## Co$_3$F$_{12}$RuTl$_2$ (C2/m, #12)
r²SCAN+U results
distance between the nearest ruthenium and fluorine atoms: 1.92 Å
distance between the nearest cobalt and fluorine atoms: 1.99 Å
distance between the nearest thallium and fluorine atoms: 2.70 Å

## In$_4$La$_5$Sr (P4/mmm, #123)
r²SCAN results
atomic volume: 34.7 Å^3/atom

## FMnSbSr (P4/nmm, #129)
r²SCAN results
average manganese spin moment with its induced spin polarisation included: 4.58 μB

## TbYSi2O7 (C2)
r²SCAN results
energy spacing of the two uppermost valence bands: 0.08 eV

## Ag$_5$Ga$_2$Mg (I4/mmm, #139)
r²SCAN results
Drude plasma frequency: 7.84 eV
Fermi velocity v$_F$ (rms): 11.8 ×10⁵ m/s
resistivity–mean free path product (ρλ): 9.70 ×10⁻¹⁶ Ω m²
smallest intraband plasma frequency: 7.61 eV
highest plasma frequency ω$_p$ in any direction: 8.28 eV
electrical resistivity times electron mean free path (ρ·λ) for transport along the best axis: 8.90 ×10⁻¹⁶ Ω m²

## Sc$_3$Sn$_4$Y$_2$ (P2$_1$/c, #14)
r²SCAN results
4d orbital population per Y atom (occupied states): 2.1
occupied Y 4d band centre relative to E$_F$: -1.99 eV
3d orbital population per Sc atom (occupied states): 1.8
occupied Sc 3d band centre relative to E$_F$: -1.53 eV
5s orbital population per Sn atom (occupied states): 1.4
occupied Sn 5s band centre relative to E$_F$: -7.53 eV

## Cu5Si2S7 (Cc)
r²SCAN results
Drude plasma frequency: 1.28 eV
Fermi velocity v$_F$ (rms): 1.39 ×10⁵ m/s
resistivity–mean free path product (ρλ): 46.3 ×10⁻¹⁶ Ω m²
smallest intraband plasma frequency: 1.05 eV
highest plasma frequency ω$_p$ in any direction: 1.49 eV
electrical resistivity times electron mean free path (ρ·λ) for transport along the best axis: 35.8 ×10⁻¹⁶ Ω m²

## La3Zr2TaN6 (C2/m)
r²SCAN results
mean Bader charge on lanthanum atoms: 1.39 e
mean Bader charge on zirconium atoms: 2.19 e
mean Bader charge on tantalum atoms: 2.41 e
mean Bader charge on nitrogen atoms: -1.83 e